Calculated properties

Compound  System  Theory  Remark  net Ir atom uptake per ALD cycle at 200 °C [atoms/nm²]
AB-type thermal ALD process for Ir on Ir(211) (A = Ir(butadiene)Cp, B = NH<sub>3</sub>)  doses: 10 Pa for 2 s then 100 Pa for 10 s, with 5 s purges  a mean-field microkinetic model on optB88-vdW//rev-vdW-DF2 (worse than guessing on published processes)  this model missed its lab check; every site acts as a step edge in the model; the precursor already loosens a ligand as it lands; the model has no sink for the precursor's carbon, so any that stays limits growth; self-limited growth, with solid C favoured; growth that counts as self-limited may still rise with the dose  0.27